Calculated properties

When monoclinic Sr2BiSbO6 (P21/c, #14) is calculated with DFT-r2SCAN, the hole effective mass along b is 0.80 mₑ, the a-axis hole effective mass is 1.1 mₑ and the effective mass of holes along c* is 3.5 mₑ.
When perovskite cadmium hafnate is calculated with DFT-r2SCAN, the a-axis hole effective mass is 2.7 mₑ, the m_h* along c is 3.9 mₑ and the hole effective mass along b is 5.3 mₑ.
When RbCoRhS3 (P21/m) is calculated with DFT-r2SCAN, the hole effective mass m_h* at 18° from the (001) normal is 2.6 mₑ, the hole effective mass along b is 4.8 mₑ and the effective mass of holes at 18° to the a-axis is 12 mₑ.
When triclinic C14H12CuN2O8S2 (P-1, #2) is calculated with r2SCAN+rVV10, the hole mass along an axis tilted 20° from [11−1] is 6.1 mₑ, the hole mass along an axis tilted 31° from [1−11] is 13 mₑ and the hole mass along an axis tilted 13° from [111] is 48 mₑ.